Q: What does GGA-PBE give for the (001) surface of ZrSi2 (space group Cmcm) (7.3 Å film) (remark: doubtful)?
A: The near-Fermi-level density of states (DOS, window half-width ≈ 0.2 eV) is 0.384 states/eV per atom.

Task: estimate the PET-OMat-S (machine-learned potential) result for Sn substituting for Ti in a sheet of Ti2Cl3Br3 (1 in 8).
Answer: substitution energy 1.75 eV